We ran r²SCAN on Sc3Ru4Sn [R3] and found that its ΔEf is -0.3 eV atom⁻¹.

When Sc2TiN3 [C2/m] is calculated with r²SCAN, the ΔEf is -2.1 eV atom⁻¹.

We ran r²SCAN+rVV10 on RbCuTeS3 [P213, cubic] and found that its ΔEf is -0.5 eV atom⁻¹.

When lutetium hydride oxide [P21/c, monoclinic] is calculated with r²SCAN, the ΔEf is -2.4 eV atom⁻¹.